First-principles data

CsSrH2F (#123) by r²SCAN => me* (∥ ab) 0.46 m0, c-axis electron effective mass 0.50 m0
Li2TlAsBr6 (R-3) by r2SCAN+rVV10 => me* (∥ ab) 0.92 m0, c-axis electron effective mass 0.71 m0
NaMnInBr4 (sodium manganese indium bromide) (#11) by r2SCAN+U+rVV10 => effective mass mn* for electrons 2° away from the c axis 0.57 m0, b-axis electron effective mass 1.3 m0, me* (2° from a*) 5.1 m0
Rb2SeOF4 (Cmcm) by r²SCAN => electron effective mass along the a axis 1.6 m0, c-axis electron effective mass 4.7 m0, b-axis electron effective mass 22 m0
BiNpCl6 (bismuth neptunium chloride) (#148) by r2SCAN+rVV10 => me* (∥ ab) 14 m0, c-axis electron effective mass 12 m0
C8H7N3O3S (#2) by r2SCAN+rVV10 => electron mass 26° off the [1−11] direction 3.0 m0, electron mass 19° off the [011] direction 14 m0, electron mass 10° off the [110] direction 15 m0
RbHgAuSe2 (rubidium mercury gold selenide) (#13) by r2SCAN+rVV10 => me* (20° from a*) 0.22 m0, effective mass mn* for electrons 20° away from the c axis 0.41 m0, b-axis electron effective mass 1.0 m0
Fr2CoS2 (francium cobalt sulfide) (#72) by r2SCAN+rVV10 => c-axis electron effective mass 2.1 m0, b-axis electron effective mass 14 m0, electron effective mass along the a axis 15 m0
Ba2BiO4 (C2) by r²SCAN => b-axis electron effective mass 0.26 m0, c-axis electron effective mass 0.30 m0
Ba3U2VO9 (barium uranium vanadium oxide) (#164) by r2SCAN+U => me* (∥ ab) 3.0 m0, c-axis electron effective mass 26 m0
Ag2PO4 (#2) by r²SCAN => effective electron mass at 16° to the a direction 1.6 m0, electron effective mass at 19° from the b axis 3.4 m0, electron effective mass at 8° from c* 12 m0
Rb3Bi3SnS8 (rubidium bismuth tin sulfide) (#166) by r2SCAN+rVV10 => me* (∥ ab) 0.48 m0, c-axis electron effective mass 0.72 m0
CsBiSe2 (R-3m) by r2SCAN+rVV10 => me* (∥ ab) 0.16 m0, c-axis electron effective mass 1.2 m0
TlIn3F10 (thallium indium fluoride) (#51) by r²SCAN => electron effective mass along the a axis 0.69 m0, c-axis electron effective mass 1.4 m0, b-axis electron effective mass 2.0 m0
ScRhF6 (scandium rhodium fluoride) (#148) by r²SCAN => me* (∥ ab) 1.9 m0, c-axis electron effective mass 1.7 m0
BaH2S8 (#2) by r2SCAN+rVV10 => electron mass 12° off the [101] direction 1.1 m0, me* (33° from a*) 1.4 m0, electron effective mass m* along a direction tilted 6° from the reciprocal axis b* 3.9 m0